Calculated properties

With transition-state theory on rev-vdW-DF2//r2SCAN+rVV10, we obtain for the reaction [C4H12NSi]* + CoCp(CO)2 → [C4H12NSi]Co(C5H5)(CO)* + CO (CoCp(CO)2 = dicarbonyl(cyclopentadienyl)cobalt) at a full inhibitor layer of bis(dimethylamino)dimethylsilane (bound by SiMe2(NMe2)2 + H* → SiC4H12N* + C2H7N; 0.7 per nm²) on methylated amorphous SiO₂ with 2.8 Si-CH₃/nm² and 1.4 OH/nm² (model of SiOCH) (1.45 nm² cell, gas at 10 Pa) (remark: not checked against measurements; one patch of a glass that a learned potential made; the slab may have a lower form; with estimated vibrations) an Arrhenius activation energy of the reaction from the adsorbed state at 250 °C of 1.74 eV, a common logarithm of the forward reaction rate coefficient (per second, from the adsorbed state) at 250 °C of -4.5, a log10 of the reverse rate constant in s⁻¹ at 250 °C of 11.4 and a log10 of the reactive sticking coefficient at 250 °C of -17.9. With transition-state theory on r2SCAN+rVV10, we obtain for the reaction O-H* + Ru(tmm)(CO)3 → O-Ru(CO)3(tmm·H)* (Ru(tmm)(CO)3 = tricarbonyl(trimethylenemethane)ruthenium) at a full inhibitor layer of bis(dimethylamino)dimethylsilane (bound by SiMe2(NMe2)2 + H* → SiC4H12N* + C2H7N; 2.0 per nm²), less one molecule per cell, on β-Si₃N₄(0001) surface with OH and NH densities of 6.0 and 6.0 nm⁻², respectively (1.50 nm² cell, gas at 10 Pa) (remark: not checked against measurements; the slab has a lower form; with estimated vibrations) an Arrhenius activation energy of the reaction from the adsorbed state at 250 °C of 1.36 eV, a log10(A / s⁻¹) for the reaction from the adsorbed state at 250 °C of 12.4, a common logarithm of the forward reaction rate coefficient (per second, from the adsorbed state) at 250 °C of -0.7, a log10 of the reverse rate constant in s⁻¹ at 250 °C of 1.8 and a log10 of the site-normalised forward rate (s⁻¹) at 250 °C, reverse step neglected of -8.5. With transition-state theory on r2SCAN+rVV10, we obtain for the reaction EtOH → C2H5O* + H* (by C-H scission; EtOH = ethanol) on clean Ru(0001) (1.01 nm² cell, gas at 10 Pa) (remark: this method missed its lab check on sticking probabilities) an Arrhenius activation energy of the reaction from the adsorbed state at 250 °C of 0.43 eV, a log10(A / s⁻¹) for the reaction from the adsorbed state at 250 °C of 12.0, a common logarithm of the forward reaction rate coefficient (per second, from the adsorbed state) at 250 °C of 7.9, a log10 of the reverse rate constant in s⁻¹ at 250 °C of 4.9 and a log10 of the reactive sticking coefficient at 250 °C of -0.2. Calculations on the reaction butanal → C4H7O* + H* (by C-H scission) on clean Mo(110) (1.12 nm² cell, gas at 10 Pa) with transition-state theory on optB88-vdW//r2SCAN+rVV10 (remark: r2SCAN+rVV10 missed its lab check on sticking probabilities) yield an Arrhenius activation energy of the reaction from the adsorbed state at 250 °C of 0.20 eV, a common logarithm of the forward reaction rate coefficient (per second, from the adsorbed state) at 250 °C of 11.2, a log10 of the reverse rate constant in s⁻¹ at 250 °C of 8.0 and a log10 of the reactive sticking coefficient at 250 °C of 0.0.